r²SCAN+SOC gives NpH2 (Fm-3m) (remark: not the ground state) a net magnetic moment μ of 1.13 μ_B/atom. GGA-PBEsol predicts that Ba2IrO4 (P4/mmm) has a net magnetic moment μ of 0.00 μ_B/atom. GGA-PBEsol predicts that Ti4WCu3 (P4/mmm) has a net magnetic moment μ of 0.23 μ_B/atom. r²SCAN predicts that Ti3VS6Se2 (P3m1) has a net magnetic moment μ of 0.08 μ_B/atom. GGA-PBEsol predicts that PtPdNi5 (Imm2) (using the CoPdNi5 cell parameters) has a net magnetic moment μ of 0.54 μ_B/atom. SCAN+rVV10 gives YMn3Al3GaO12 (R-3) (spins parallel) a net magnetic moment μ of 0.60 μ_B/atom. LAK predicts that Co7Sn (Fm-3m) (under uniaxial strain of +1.6% in the [110] direction) has a net magnetic moment μ of 1.55 μ_B/atom. GGA-PBEsol predicts that GeV5C5Sn (Pmm2) has a net magnetic moment μ of 0.17 μ_B/atom. GGA-PBEsol predicts that GdCoSn2 (Cmmm) (using the GdCoGa2 cell parameters) has a net magnetic moment μ of 1.76 μ_B/atom. AM05 gives L12 Fe3Ge (uud state) a net magnetic moment μ of 0.55 μ_B/atom. In the lab, Fe3Ge (cubic L1_2 (ε1), Pm-3m) shows a saturation moment per atom of 1.65 μB (0 K). GGA-PBEsol gives Li2CrBr4 (C2/m) a net magnetic moment μ of 0.00 μ_B/atom. HSE gives Sr3Fe2O4F2 (I4/mmm) a net magnetic moment μ of 0.73 μ_B/atom. HSE predicts that CrPt3Te8 (C2/m) has a net magnetic moment μ of 0.23 μ_B/atom. HSE predicts that MgMn3SeTe3 (Amm2) (using the MgZn3SeTe3 cell parameters) has a net magnetic moment μ of 1.88 μ_B/atom. r²SCAN+rVV10 predicts that CrCu5 (Cmmm) has a net magnetic moment μ of 0.67 μ_B/atom. r²SCAN predicts that Fe5Ga (P-3m1) has a net magnetic moment μ of 2.15 μ_B/atom.